{"compound": "tetragonal ordered LaOI₀.₂₅Cl₀.₇₅", "space_group": "P4mm, No. 99", "method": "r2SCAN+rVV10", "NN La–O separation [angstrom]": 2.37, "NN La–Cl separation [angstrom]": 3.09, "NN La–I separation [angstrom]": 3.46}